Calculated properties

CaAl2Te4 [I422] by an optimally tuned hybrid (PBE-based, with a spin-orbit correction) -> calculated band gap indirectness (E_dir − Eg) from the optimally tuned hybrid 0.31 eV
Cs2ZrF6 [P63mc] by an optimally tuned hybrid (PBE-based, with a spin-orbit correction) -> calculated band gap indirectness (E_dir − Eg) from the optimally tuned hybrid 0.00 eV
CdCN2 [R-3m] by an optimally tuned hybrid (PBE-based, with a spin-orbit correction) -> calculated band gap indirectness (E_dir − Eg) from the optimally tuned hybrid 0.05 eV
Tb2S3 [R-3c], permittivity: PBEsol by an optimally tuned hybrid (PBE-based, from PBEsol's permittivity) (remark: 4f levels left out) -> calculated band gap indirectness (E_dir − Eg) from the optimally tuned hybrid 0.26 eV, optimally tuned short-range exact-exchange fraction 34.1 %, second central moment of the Wannier function used in the tuning procedure 2.17 Å²
TaO2Cl [Cmcm] by an optimally tuned hybrid (PBE-based, with a spin-orbit correction) -> calculated band gap indirectness (E_dir − Eg) from the optimally tuned hybrid 0.15 eV
KLiMg2H6 [P-31m] by an optimally tuned hybrid (PBE-based) -> calculated band gap indirectness (E_dir − Eg) from the optimally tuned hybrid 0.30 eV, optimally tuned short-range exact-exchange fraction 43.7 %, second central moment of the Wannier function used in the tuning procedure 3.90 Å²
CuBeInS3 [Cc] by an optimally tuned hybrid (PBE-based, with a spin-orbit correction) -> calculated band gap indirectness (E_dir − Eg) from the optimally tuned hybrid 0.00 eV
NaGaF4 [I41/a] by an optimally tuned hybrid (PBE-based, with a spin-orbit correction) -> calculated band gap indirectness (E_dir − Eg) from the optimally tuned hybrid 0.00 eV
CaBiO2Br [I4mm] by an optimally tuned hybrid (PBE-based, with a spin-orbit correction) -> calculated band gap indirectness (E_dir − Eg) from the optimally tuned hybrid 0.16 eV
LiPF6 [R-3] by an optimally tuned hybrid (PBE-based) -> calculated band gap indirectness (E_dir − Eg) from the optimally tuned hybrid 0.00 eV, optimally tuned short-range exact-exchange fraction 49.0 %, second central moment of the Wannier function used in the tuning procedure 2.24 Å²
RbTaTeO6 [Imma] by an optimally tuned hybrid (PBE-based, with a spin-orbit correction) -> calculated band gap indirectness (E_dir − Eg) from the optimally tuned hybrid 0.45 eV
chalcopyrite MgSiAs2 by an optimally tuned hybrid (PBE-based, with a spin-orbit correction) -> calculated band gap indirectness (E_dir − Eg) from the optimally tuned hybrid 0.00 eV
yellow TlI by an optimally tuned hybrid (PBE-based, with a spin-orbit correction) -> calculated band gap indirectness (E_dir − Eg) from the optimally tuned hybrid 0.11 eV
IrPSe [P213] by an optimally tuned hybrid (PBE-based, with a spin-orbit correction) -> calculated band gap indirectness (E_dir − Eg) from the optimally tuned hybrid 0.52 eV
Li2TiGeO5 [P-1] by an optimally tuned hybrid (PBE-based, with a spin-orbit correction) -> calculated band gap indirectness (E_dir − Eg) from the optimally tuned hybrid 0.06 eV
TlBi2O4Br [P4/mmm] by an optimally tuned hybrid (PBE-based, with a spin-orbit correction) -> calculated band gap indirectness (E_dir − Eg) from the optimally tuned hybrid 0.78 eV
Ca2CuO2Cl [R-3m] by an optimally tuned hybrid (PBE-based, with a spin-orbit correction) -> calculated band gap indirectness (E_dir − Eg) from the optimally tuned hybrid 0.07 eV
K2CO3 [P63/mmc] by an optimally tuned hybrid (PBE-based) -> calculated band gap indirectness (E_dir − Eg) from the optimally tuned hybrid 0.00 eV, optimally tuned short-range exact-exchange fraction 45.3 %, second central moment of the Wannier function used in the tuning procedure 2.54 Å²
Zn2SiS4 [Pmn21] by an optimally tuned hybrid (PBE-based, with a spin-orbit correction) -> calculated band gap indirectness (E_dir − Eg) from the optimally tuned hybrid 0.03 eV
Tl3BaCl5 [I4/mmm] by an optimally tuned hybrid (PBE-based, with a spin-orbit correction) -> calculated band gap indirectness (E_dir − Eg) from the optimally tuned hybrid 0.13 eV
RbBi2F7 [C2/m] by an optimally tuned hybrid (PBE-based, with a spin-orbit correction) -> calculated band gap indirectness (E_dir − Eg) from the optimally tuned hybrid 0.48 eV
LuI3 [R-3] by an optimally tuned hybrid (PBE-based, with a spin-orbit correction) -> calculated band gap indirectness (E_dir − Eg) from the optimally tuned hybrid 0.38 eV
Cu2ZnSiS4 [Pmn21] by an optimally tuned hybrid (PBE-based, with a spin-orbit correction) -> calculated band gap indirectness (E_dir − Eg) from the optimally tuned hybrid 0.00 eV
PbPd2O6 [P-31m] by an optimally tuned hybrid (PBE-based, with a spin-orbit correction) -> calculated band gap indirectness (E_dir − Eg) from the optimally tuned hybrid 0.41 eV